Calculated properties

In4Ga3As7 (space group Cm), neutral indium vacancy (VIn) (site 2 of 4), 42-atom host supercell, chemical potentials taken from the elemental phases | r²SCAN+rVV10 (remark: doubtful: it includes the strain energy of another functional's geometry) | E_form 3.50 eV
Sr2ZrTiO6 (space group P4/mmm) | PBE+U (remark: doubtful: it includes the strain energy of another functional's geometry) | mixing enthalpy with respect to Pm-3m SrTiO3 and Pm-3m SrZrO3 10.83 meV atom⁻¹
PbCdSeTe (space group R3m) | PET-OMat-S (machine-learned potential) | formation energy per atom -0.42 eV/atom
L12 Fe3Ni (space group Pm-3m) | PET-OMat-S (machine-learned potential) | V/N 11.6 Å³ per atom
O1-CoO2 (space group P-3m1), atomically thin sheet, number of layers: 3 | rev-vdW-DF2 | DOS within ~0.2 eV of EF 0.862 states/eV per atom | spin polarisation in the vicinity of the Fermi level -51.26 % | maximum spin magnetic moment on a single atom 0.631 μ_B
MnP-type PdSi (space group Pnma), neutral palladium vacancy (VPd), 32-site supercell | DFT-PBEsol | mean outward NN displacement Δr around the defect -0.088 Å | displacement d_max of the most displaced host atom 0.194 Å
ordered PtGe0.5Si0.5 (space group P2_1/c) | DFT (LDA) | DOS within ~0.4 eV of EF 0.268 states/eV per atom
corundum V2O3 (space group R-3c) | DFT-PBEsol | DOS within ~0.4 eV of EF 0.515 states/eV per atom | spin polarisation in the vicinity of the Fermi level 24.00 %
ordered Ge0.375Sn0.5Si0.125 (space group Cm) | PW91 (remark: doubtful: it includes the strain energy of another functional's geometry) | formation energy per atom 0.16 eV/atom
ordered Hf0.5Zr0.5Si (space group Pmn2_1) | PET-OMAD-S (machine-learned potential) | G_Hill 88.44 GPa | E_VRH 219.2 GPa
TaTi3Si4 (space group Pmmm), neutral titanium-on-silicon antisite (TiSi) (site 2 of 2), 32-atom host supercell, chemical potentials taken from the elemental phases | DFT (r2SCAN) | E_form 0.38 eV
Sc2AlIn3N6 (space group P2/m) | DFT-PBEsol (remark: doubtful) | harmonic average of the effective mass of holes over crystal directions 0.654 m_e